| Crystal | Symmetry | Case | Theory | Remark | Result | lab value |
|---|---|---|---|---|---|---|
| CdHg2MgS4 | Cm, monoclinic | - | r²SCAN+rVV10 | doubtful: it includes the strain energy of another functional's geometry | ΔHf -0.8 eV atom⁻¹ | - |
| Si5CGe4 | R3m | -3% uniaxial strain along [0001] | GGA-PBEsol | without LO-TO splitting | highest optical phonon frequency at Γ 757 cm-1 | - |
| Fr2AsIBr4 | I4mm, tetragonal | - | PET-MAD-S 1.6 (machine-learned potential) | - | bulk modulus B0 12 GPa | - |
| Au5SiP | P4/mmm, tetragonal | - | r²SCAN+rVV10 | - | near-Fermi-level density of states (DOS, window half-width ≈ 0.2 eV) 0.296 states/eV per atom | - |
| BiSBr | P21/m | +1.6% biaxial strain in the (100) plane, other dimensions held | rVV10 | - | lowest q = 0 optical phonon frequency ν_opt (minus sign if imaginary) 36.62 cm-1 | - |
| Hf2WRu | P4/mmm, tetragonal | - | HISS | - | near-Fermi-level density of states (DOS, window half-width ≈ 0.2 eV) 0.637 states/eV per atom; Fermi-surface average of vF 6.137 10⁵ m/s | - |
| La3P2Se | C2/m, monoclinic | - | HSE06 | - | near-Fermi-level density of states (DOS, window half-width ≈ 0.4 eV) 0.271 states/eV per atom; highest Γ-point phonon frequency of the simulation cell 269.8 cm-1 | - |
| indium metal | I4/mmm, tetragonal | +3% biaxial strain parallel to (100) | r²SCAN | - | cell length c 5.234 Å; density 6.994 g cm⁻³; average distance from each atom to its closest neighbor 3.146 Å; minimum distance from In to its nearest neighbors 3.146 Å; largest In–ligand distance in the first coordination shell 3.473 Å; strain perpendicular to the (100) plane -2.184 % | unstrained In (In type, tI2, I4/mmm): a = 3.253, c = 4.947 Å (298 K); unstrained In (face-centred tetragonal, I4/mmm): density 7.3 g/cm³ (293 K) |
| In3AlAs3Sb | Pm, monoclinic | - | r²SCAN | - | volume 29 Å3/atom | - |
| HfTiAu2 | P4mm, tetragonal | -2.25% biaxial strain parallel to (001) | r²SCAN | - | volume 18 Å3/atom | - |
| Mg2Zn2Se3Te | Pm, monoclinic | - | mBJ | - | me* 0.22 m0 | - |
| CuAl2SbSe2 | I-4m2 | - | r²SCAN | without LO-TO splitting | highest optical phonon frequency at Γ 381 cm-1 | - |